compound	space group	case	theory	remark	result
Ge–Ge scission by F⁻ in aqueous media (germanium modeled as the GeF3–GeH3 cluster)	-	with 3 extra explicit water molecules and 1 M etchant, via an associative route	ωB97M-V/SMD//B3LYP-D4	this method missed its lab check	electronic energy of the fourth transition state relative to the separated reactants (2 H transfers) 67.2 kJ/mol; product complex (PC) electronic energy relative to infinitely separated reactants -75.1 kJ/mol
gas-phase dissociation ScH(vinyl)2 → Sc(vinyl)2 + H	-	-	r²SCAN-D4//ωB97X-D3(BJ)	not checked against measurements	ΔE_diss(0 K) 3.08 eV
amorphous InGaZnO4 (a-InGaZnO4)	-	Ga atom (bonded to 4 O; 3.72 Å from the defect) at an O vacancy holding one H (charge +1; as H on metal; the missing O was bonded to 1 Ga and 2 Zn; nearest metals Zn at 1.8 Å, Zn at 2.6 Å, Ga at 3.5 Å, Zn at 3.6 Å and Zn at 3.6 Å)	r²SCAN	such values missed their lab check; a learned potential made the glass; includes a lasting rearrangement of the glass; the sign means little, as η is near 1	gallium-71 quadrupolar coupling C_Q -6.2 MHz; ηQ 0.92
fluorinated α-Al2O3(0001), with 15.3 bridging F per nm², after replacing 2.2 O per nm² by 2 F each	-	1.37 nm² cell	RPBE//r²SCAN+rVV10	a rebuilt layer, which a real surface needn't reach	change in vacuum level on surface modification, aligned to the potential in the slab interior 0.58 eV
gas-phase dissociative electron attachment e⁻ + PtMe2(cod) → PtMe(cod) + CH3⁻	-	cod: 1,5-cyclooctadiene	PBE0-D3(BJ)//ωB97X-D3(BJ)	not checked against measurements	thermochemical threshold at 0 K 3.06 eV
reaction Ti(CH3CH(CH3)O)4* → Ti(CH3CH(CH3)O)3* + CH3CH(CH3)O* on Al-terminated γ-TiAl(110)	-	-	optB88-vdW//rev-vdW-DF2	the same calculation in rev-vdW-DF2 missed its lab check	activation barrier relative to the adsorbed reactant 0.85 eV; energy of the activated complex relative to the reactant in the gas phase -2.71 eV
reaction Si(CH3)(N(C(CH3)(NCH3))(CH3))* → Me-amd* + SiCH3* on Ni(111)	-	Me-amd: N,N'-dimethylacetamidinate	RPBE//rev-vdW-DF2	not checked against measurements	energy change of the surface reaction, each species adsorbed on its own -0.19 eV
a Si dangling bond (backed by two Ge and one Si) near the interface of HfO2/SiO2 on Si0.75Ge0.25(001) strained to Si	-	0.6 Å into the Si0.75Ge0.25 from interface 4, the lower (001) face of Si0.75Ge0.25 against SiO2, total charge +1, reaction: Si-H → bare Si + H in a nearby bond	HISS	one path at one site in one model; the same calculation in HSE06 missed its lab check	energy of the transition state relative to the neutral passivated site alone and a hole at the valence edge of Si0.75Ge0.25 2.64 eV; energy of the final state relative to the neutral passivated site alone and a hole at the valence edge of Si0.75Ge0.25 1.80 eV
gaseous ZnEt(OSiMe3)	-	name: ethyl(trimethylsiloxo)zinc	binary-encounter-Bethe (BEB) theory on Hartree-Fock orbitals with an ωB97M-V threshold	not checked against measurements	total EI cross section (10 eV) 0.0665 Å²; total EI cross section (12 eV) 0.564 Å²; total EI cross section (15 eV) 2.14 Å²; total EI cross section (20 eV) 6.89 Å²; total EI cross section (30 eV) 13.8 Å²; total EI cross section (50 eV) 19.6 Å²
elementary step CCO* + * → C2* + O* on W(110)	-	-	harmonic transition-state theory on RPBE//rev-vdW-DF2	-	log10(kf/s⁻¹) at 200 °C 4.9; log10(kf/s⁻¹) at 300 °C 6.3; log10(kf/s⁻¹) at 400 °C 7.2; log10(k_rev/s⁻¹) at 300 °C, per site at unit coverages -11.9
Si DB backed by three N atoms near the interface of Si3N4 with the polar faces of Al0.25Ga0.75N	-	5.1 Å into the amorphous Si3N4 from interface 2, the N face, (000-1), of Al0.25Ga0.75N against Si3N4, total charge 0, reaction: Si-H + H′2 → Si-H′ + HH′	HISS + transition-state theory with a kT/h prefactor	one path at one site in one model; the products have a lower arrangement; not checked against measurements	log10(k_reverse [s⁻¹]) at 125 °C, incl. ZPE 4.3; log10(k_reverse [s⁻¹]) at 400 °C, incl. ZPE 8.0
aqueous conversion of [Hf(C6H4O2)(OH)4]²⁻ (octahedral, singlet, ligand bound by 2 phenolic O) to [Hf(C6H5O2)(OH)5]²⁻ (octahedral, singlet, ligand bound by 1 phenolic O, protonated at phenolic O)	-	balanced by liquid water; ligand, in any protonation state: catecholate	PBE0-D3(BJ)/SMD//B3LYP-D4 with no outer waters	not checked against measurements	change in standard Gibbs free energy at 25 °C 27.0 kJ/mol
freestanding (110)-oriented film of rocksalt MgO (Fm-3m, 10 cation layers thick)	-	2 adsorbed NH3 per face in a 2×2 cell (50 Å²)	r²SCAN+rVV10	not checked against measurements; sensitive to the arrangement of H; the k-mesh can miss a band edge	ionization energy averaged over both surfaces 5.39 eV; Eea averaged over the two sides 1.50 eV; theoretical VBM–CBM gap (counting any surface states) 3.9 eV
oxidative addition reaction MoCl4 + NH3 → MoH(NH2)Cl4 in the gas phase	-	-	PW6B95-D3(BJ)//ωB97X-D3(BJ)	the same calculation in ωB97M-V missed its lab check on activation energies	activation enthalpy at 298 K relative to the separated reactants on the singlet surface 163.7 kJ/mol
clean Au(100) surface after uptake of 3.0 Br atoms/nm²	-	surface area of 1.34 nm² per cell	r²SCAN+rVV10	this method missed its lab check on level shifts	WF 5.61 eV; ΔWF vs. unmodified surface 0.49 eV
β-ZrF4(100) with one ZrF4 adunit	-	ligand transfer F* + Hhfac → hfac* + HF, which hands hfac to the added Zr atom (originally bonded to 6 F), surface area of 1.54 nm² per cell	rev-vdW-DF2//r²SCAN+rVV10	not checked against measurements; includes a rearrangement after desorption	desorption energy of the product molecule -0.46 eV
polar orthorhombic (Pca21) Hf0.5Zr0.5O2 with Tm on 18.8% of the cation sites and compensating vacancies on 4.69% of the O sites	-	stress-free, one quasi-random Hf13Zr13Tm6O61 cell, single domain, axis 1 the long one and 3 along the polarization as counted from fluorite	LDA	not checked against measurements; the polar phase is strongly distorted	d33 -2.5 pm/V; d31 7.3 pm/V; d32 -3.3 pm/V; d15 5.7 pm/V; d24 14.5 pm/V; film piezoelectric modulus d33,f under substrate clamping, along c -1.22 pm/V
freestanding HfO2 membrane with (011) faces and 12 cation layers, derived from the polar oIII polymorph (Pca2_1)	-	3 adsorbed H2O per face in a 37 Å² cell, negative face given 1 H⁺ taken from the positive face, polar direction c	r²SCAN+rVV10	not checked against measurements; some molecules are loosely bound and turn easily; sensitive to the arrangement of H; the k-mesh can miss a band edge	ionization energy at the positive polar face 6.50 eV; IP on the negative side of the polarization 6.41 eV; depth of the conduction band minimum below the vacuum level of the positive polar face 1.67 eV; electron affinity (EA) on the face with negative polarisation charge 1.58 eV; theoretical VBM–CBM gap (counting any surface states) 4.8 eV
a Si dangling bond (backed by two N and one O) near the interface of Si2N2O on Si(001)	-	3.4 Å into the amorphous Si2N2O from interface 2, total charge 0, reaction: Si• + H2 → Si-H + H	HSE06	one path at one site in one model; the released atom ends up bonded, not free; an end point may not be fully relaxed; not checked against measurements	energy barrier from the initial state to the transition state 0.79 eV
β-Si3N4(0001) surface terminated with 6.0 OH nm⁻² and 6.0 NH nm⁻²	-	reaction N-H* + hexyne → N-(hexyne·H)* (hexyne = 3-hexyne), A = 1.50 nm² per cell	r²SCAN+rVV10	an unconfirmed saddle; the slab has a lower form	qB(reacting N, TS) from Bader charge analysis -1.79 e; qB(reacting H, TS) from Bader charge analysis 0.40 e
fluorine interstitial defect in a-In-Zn-O, In/Zn = 1/2	-	site where it relaxes to a fluoride ion in the -1 charge state, d(F–Zn) = 2.00, 2.35, 2.36 Å, EF = EC, μ_F = ½E(F2)	DD-PBE0	a learned potential made the glass; not checked against measurements; one site in one model	E_f (q = -1) -3.48 eV
gaseous FeOCl2⁻	-	sextet, anion of: dichlorooxoiron	ωB97M-V//ωB97X-D3(BJ)	the quartet is spin-contaminated, so the true gap may differ much	electronic energy difference E(quartet) − E(sextet) 0.25 eV
the reaction Ti(N(CH3)2)2(Cp)* → Ti(N(CH3)2)2* + (Cp)* on Al-terminated Al3Ti(110)	-	-	rev-vdW-DF2	this method missed its lab check; the saddle has no imaginary mode on a rigid slab; a much lower path may exist; DFT didn't follow the whole path	activation barrier relative to the adsorbed reactant 1.74 eV
RuAl	Pm-3m	S on Al's site	r²SCAN	-	relaxation volume in a 216-site supercell -2.4 Å^3; distance from the point-defect atom to the closest ruthenium atom 2.47 Å; Bader charge on the S point-defect atom -0.60 e